| crystal | case | theory | remark | result |
|---|---|---|---|---|
| amorphous SiO<sub>2</sub> with 4.1 OH/nm² | reaction [C5H12O2Si]H* + RuO4 → [C5H12O2Si]ORuO2(OH)* at a full inhibitor layer of trimethoxy(propyl)silane (bound by Si(nPr)(OMe)3 + H* → SiC5H13O2* + CH4O; 2.8 per nm²), less one molecule per cell,, 1.45 nm² supercell, gas pressure 10 Pa | transition-state theory on rev-vdW-DF2//r2SCAN+rVV10 | not checked against measurements; one patch of a glass that a learned potential made; the slab has a lower form; with estimated vibrations | common logarithm of the net per-site reaction rate in s⁻¹ at 150 °C, competition from other reactions ignored -3.9; common logarithm of the net per-site reaction rate in s⁻¹ at 250 °C, competition from other reactions ignored -3.2; common logarithm of the net per-site reaction rate in s⁻¹ at 350 °C, competition from other reactions ignored -2.7 |
| clean ruthenium (0001) surface | reaction HfCp(NMe2)3 → Hf(C5H5)(NMe2)2* + NMe2* (HfCp(NMe2)3 = (cyclopentadienyl)tris(dimethylamido)hafnium) at a full inhibitor layer of ethanol (bound by EtOH → C2H5O* + ½ H2; 5.7 per nm²), less one molecule per cell,, 1.57 nm² supercell, gas pressure 10 Pa | transition-state theory on rev-vdW-DF2//r2SCAN+rVV10 | not checked against measurements; a product has no bond to the surface, and might desorb; an unconfirmed saddle; the inhibitors move aside, over an unknown barrier; with estimated vibrations | common logarithm of the net per-site reaction rate in s⁻¹ at 150 °C, competition from other reactions ignored -18.5; common logarithm of the net per-site reaction rate in s⁻¹ at 250 °C, competition from other reactions ignored -16.3; common logarithm of the net per-site reaction rate in s⁻¹ at 350 °C, competition from other reactions ignored -14.8 |
| amorphous Si3N4 with 4.3 NH2 and 4.3 NH per nm² | reaction [C2H2N3]* + MoCl5 → Cl* + [C2H2N3]MoCl4 at a full inhibitor layer of 1,2,4-triazole (bound by triazole + NH2* → C2H2N3* + NH3; 3.4 per nm²), 1.16 nm² cell, gas at 10 Pa | transition-state theory on r2SCAN+rVV10 | not checked against measurements; from a constrained structure, not a true saddle; its edge-sharing tetrahedra may be unusually reactive; one patch of a glass that a learned potential made; the slab has a lower form; with estimated vibrations | common logarithm of the net per-site reaction rate in s⁻¹ at 250 °C, competition from other reactions ignored -11.9; common logarithm of the net per-site reaction rate in s⁻¹ at 400 °C, competition from other reactions ignored -9.7; common logarithm of the net per-site reaction rate in s⁻¹ at 550 °C, competition from other reactions ignored -8.2 |
| amorphous Al2O3 with 7.2 OH per nm² | reaction MoCl5 → MoCl4* + Cl* at a full inhibitor layer of dichlorodimethylsilane (bound by SiMe2Cl2 + H* → SiC2H6Cl* + HCl; 3.6 per nm²), 1.11 nm² cell, gas at 10 Pa | transition-state theory on optB88-vdW//r2SCAN+rVV10 | not checked against measurements; a surface atom is drawn up, over an unknown barrier; an inhibitor lifts off the surface, over an unknown barrier; from a constrained structure, not a true saddle; includes a rearrangement of the surface; one patch of a glass that a learned potential made; other bonds change too; the final products' energy is unknown; the slab has a lower form; the top may be a constrained point on the way into the layer; with estimated vibrations | common logarithm of the net per-site reaction rate in s⁻¹ at 250 °C, competition from other reactions ignored -29.8; common logarithm of the net per-site reaction rate in s⁻¹ at 400 °C, competition from other reactions ignored -23.7; common logarithm of the net per-site reaction rate in s⁻¹ at 550 °C, competition from other reactions ignored -19.8 |